HSE06 hybrid DFT gives a regular near-interface Si–Si bond in SiO2/Si0.5Ge0.5(001) (Si0.5Ge0.5 pseudomorphic to Si) (at a depth of 1.6 Å in the Si0.5Ge0.5 from interface 1) (remark: one site in one model; shallow levels aren't counted) a stable charge across the gap of Si0.5Ge0.5 of 0.00 e.